Calculated properties

PBE gives P_C (site 2 of 2) in TaNbC (tantalum niobium carbide) (Cm) (11.1% P doping) a density of states within about 0.4 eV of the Fermi level of 0.413 states/eV per atom.

PBE predicts that the FeB-type TiSi(100) surface (Pnma) (9.7 Å thick layer) (remark: doubtful: it includes the strain energy of another functional's geometry) has a surface energy of 2.37 J/m2.

r2SCAN+SOC predicts that the (10-11) surface of PdIr (R-3m) (4.7 Å film) has a work function of 5.19 eV.

PBEsol predicts that the (11-20) facet of InGaZnO4 (indium gallium zinc oxide) (R3m) (6.6 Å thick layer) has a mean distance to the nearest neighbour of 1.936 Å, a distance between the film's outermost nuclei of 5.240 Å and a shortest distance between two atoms of 1.852 Å.

LDA predicts that WCoAl (P3112) has a lattice constant a of 4.572 Å, a lattice constant c of 6.396 Å, a density of 11.61 g/cm³, a mean distance to the nearest neighbour of 2.559 Å and a shortest distance between two atoms of 2.547 Å.

AM05 predicts that Ga_Al^{0} in Ga4AlAs5 (gallium aluminum arsenide) (R3m) (40-atom cell, μi = μi(pure element)) (remark: doubtful: it includes the strain energy of another functional's geometry) has a formation energy of 0.14 eV.

PBEsol gives NbMoAs2 (niobium molybdenum arsenide) (P-3m1) a density of states within about 0.4 eV of the Fermi level of 0.468 states/eV per atom.

PBEsol gives AlInGa2Zn2O8 (Pm) an electron effective mass of 0.22 m_e.

r²SCAN gives intermetallic AlCu (P-6m2) a formation energy of -0.14 eV/atom. Measurements on AlCu (η2, C2/m) find a formation enthalpy of -0.207 eV/atom.

PBE gives the (010) facet of Ta2O5 (tantalum oxide) (Pmmn) (19.7 Å thick layer) a computed band gap of 1.06 eV. As measured, bulk Ta2O5 (phase not stated) has a band gap of 4.2 eV (300 K).

PBEsol gives Mg8Te3SSe4 (R-3m) a formation energy of -1.08 eV/atom.

r2SCAN+rVV10 gives a 2D sheet of GeSb2Te4 (R3m) (layer number N = 1) (remark: doubtful) an electron affinity of 4.75 eV.

HSE06 gives the (11-20) facet of YScInN3 (yttrium scandium indium nitride) (P3m1) (10.1 Å thick layer) a computed smallest direct gap of 1.877 eV.

HSE06@PBE gives the (11-20) surface of GaAl2PAs2 (P3m1) (5.9 Å film) a computed band gap of 0.96 eV.

SevenNet-l3i5 (machine-learned potential) predicts that intermetallic Ru2CoCu (Pmmm) has a shear modulus (Hill average) of 66.46 GPa, a Young's modulus (Hill average) of 182.3 GPa, a Poisson's ratio (Hill average) of 0.371, a longitudinal speed of sound in a polycrystal of 5.517 km/s, a transverse speed of sound in a polycrystal of 2.494 km/s and an elastic Debye temperature of 359.7 K.

r2SCAN+rVV10 gives Vac_Ni^{0} in intermetallic NiCu2 (Immm) (calculated in a cell of 27 atoms) (remark: doubtful) a density of states within about 0.4 eV of the Fermi level of 0.731 states/eV per atom.